Calculated properties

Crystal; Space group; Case; Functional; Remark; Result
InGa6N7; R3m; -0.5% uniaxial strain along [1-100]; GGA-PBEsol; -; "hole effective mass (harmonic mean over directions) 0.543 m_e; ΔE vs. the undeformed cell 0.256 meV per atom; σ_uniaxial (tensile > 0) -1.248 GPa"
GaBr₂I; #12; -; optB88-vdW; doubtful; hole effective mass (harmonic mean over directions) 7.135 m_e
Li₂HgGeS₂Se₂; #42; -1% biaxial strain parallel to (001); HSE06; doubtful; hole effective mass (harmonic mean over directions) 0.978 m_e
Ta₂SnO₆; #15; at p = 5 GPa; GGA-PBEsol; -; hole effective mass (harmonic mean over directions) 1.046 m_e
Cu₂ZnSiS₂Se₂; #42; -; r²SCAN; -; hole effective mass (harmonic mean over directions) 0.465 m_e
TeS₃O₈; #5; -; GGA-PBEsol; -; hole effective mass (harmonic mean over directions) 3.392 m_e
Pb₅CdSe₃Te₃; #156; biaxially strained by -4.5% in the (112̄0) plane, cell otherwise fixed; r²SCAN; -; "hole effective mass (harmonic mean over directions) 0.169 m_e; average of the two in-plane principal stresses (tension taken as positive) -6.348 GPa"
CdTiN₂; #122; with the lattice vectors of ZnTiN₂; GGA-PBEsol; -; hole effective mass (harmonic mean over directions) 0.715 m_e
CuNiSbS3; P212121; +1% biaxial strain in the (001) plane; GGA-PBEsol; doubtful: the gap is so narrow that the bands may be inverted; hole effective mass (harmonic mean over directions) 0.573 m_e
tetragonal calcium titanium trioxide perovskite; -; +2.4% axial strain in the [100] direction; HSE06; doubtful; hole effective mass (harmonic mean over directions) 1.720 m_e
Li₂AgF₃; #164; at p = 6 GPa; GGA-PBEsol; doubtful; hole effective mass (harmonic mean over directions) 2.317 m_e
MgCd₃Te₄; #215; -; GGA-PBEsol; -; "hole effective mass (harmonic mean over directions) 0.211 m_e; Voigt–Reuss–Hill shear modulus 13.20 GPa; E_VRH 35.65 GPa; C11 50.37 GPa; C12 34.42 GPa"
GdCuF₆; #166; -; PBEsol+SOC; doubtful: the gap is so narrow that the bands may be inverted; hole effective mass (harmonic mean over directions) 1.422 m_e
V2Se3SH2; Cm; -; LDA; -; hole effective mass (harmonic mean over directions) 1.636 m_e
SnCd3S4; Pm; -; GGA-PBEsol; -; "hole effective mass (harmonic mean over directions) 0.840 m_e; Voigt–Reuss–Hill shear modulus 9.31 GPa; E_VRH 26.03 GPa; optical transition energy (median) 4.442 eV; ν_VRH 0.398"
CdAl2O4; P21/m; +1% biaxial strain in the (001) plane; r²SCAN; doubtful; hole effective mass (harmonic mean over directions) 0.991 m_e
KPbF₃; #221; -; LDA; -; hole effective mass (harmonic mean over directions) 0.323 m_e
Na₂ScSbS₄; #10; -; GGA-PBEsol; doubtful; hole effective mass (harmonic mean over directions) 0.387 m_e
InGa₄P₂As₃; #44; uniaxial [010] strain of -3%, laterally clamped; GGA-PBEsol; -; "hole effective mass (harmonic mean over directions) 0.295 m_e; ΔE vs. the undeformed cell 9.534 meV per atom; σ_uniaxial (tensile > 0) -4.476 GPa"
CrGaB₂O₆; #148; +0.75% axial strain in the [0001] direction; GGA-PBEsol; doubtful; hole effective mass (harmonic mean over directions) 3.966 m_e
Li₈SnGeO₈; #38; -; r²SCAN; -; "hole effective mass (harmonic mean over directions) 1.568 m_e; optical transition energy (median) 10.25 eV"
C16H30Si2; P-1; -; GGA-PBEsol; -; hole effective mass (harmonic mean over directions) 3.131 m_e
palmierite-type strontium orthovanadate; -; biaxially strained by +3% in the (0001) plane, cell otherwise fixed; r2SCAN-L; doubtful; hole effective mass (harmonic mean over directions) 2.483 m_e
C5H3ClN2O2; P1; at 4 GPa; LDA; doubtful; hole effective mass (harmonic mean over directions) 2.604 m_e
cubic lanthanum gallium oxide; -; -; BEEF-vdW; doubtful; hole effective mass (harmonic mean over directions) 1.032 m_e
CsScH2P2O8; P21/c; +3% uniaxial strain along [100]; r2SCAN+D3(BJ); -; "hole effective mass (harmonic mean over directions) 3.349 m_e; ΔE vs. the undeformed cell 3.191 meV per atom; σ_uniaxial (tensile > 0) 2.727 GPa"
Mg₄ZnCdO₆; #5; +1% axial strain in the [010] direction; GGA-PBEsol; -; "hole effective mass (harmonic mean over directions) 0.923 m_e; ΔE vs. the undeformed cell 0.653 meV per atom; σ_uniaxial (tensile > 0) 2.311 GPa"
AgInGeSe4; I-4; -; GGA-PBEsol; -; hole effective mass (harmonic mean over directions) 0.217 m_e
Pb₅HgO₆; #12; -; r²SCAN; -; hole effective mass (harmonic mean over directions) 0.540 m_e
C₄H₁₀Se; #1; -; HSE06+D3(BJ); doubtful; hole effective mass (harmonic mean over directions) 4.634 m_e
HfSn₂PtS₈; #156; -; vdW-DF-C09; -; hole effective mass (harmonic mean over directions) 1.865 m_e
CI2Se4; Pna21; at 6 GPa; LDA; -; hole effective mass (harmonic mean over directions) 1.681 m_e